Simulation summary

formula, system, method, remark, C_Q(¹⁷O) [MHz], asymmetry parameter η of the electric field gradient tensor
amorphous InGaZnO4 of low density (5.53 g/cm³), "O atom (bonded to 1 Ga and 3 Zn; to 1 In, 1 Ga and 2 Zn without the defect; 2.19 Å from the defect) at an O vacancy holding one H (charge -1; as H on metal; the missing O was bonded to 1 In, 2 Ga and 1 Zn; nearest metals Ga at 1.8 Å, In at 2.5 Å, Ga at 2.5 Å, Zn at 2.7 Å and Zn at 2.9 Å)", r2SCAN, "such values missed their lab check; a learned potential made the glass; it may ionize in a larger cell; metals trap two of the electrons, and in HSE06 such forms are almost never as stable as charge +1; includes a lasting rearrangement of the glass", 3.45, 0.64